First-principles data

Within PBE0, B₅N₆Sc in P-62m (same cell size and shape as AlB₅N₆) is found to have a calculated bandgap of 4.1 eV.

Cu₂NbZr in Amm2 was studied in r2SCAN meta-GGA, where its atomic volume equals 16 Å3/atom.

Within WC, NbHg6 in Fm-3m (on the lattice of CrHg6) is found to have a N(E) within ~0.2 eV of EF of 0.896 states/eV per atom.

In₄PbSi in R3m was studied in MACE-MPA-0 (machine-learned potential), where its wavenumber of the lowest-lying optical phonon at the Brillouin zone centre (negative if imaginary) equals 37.19 cm⁻¹.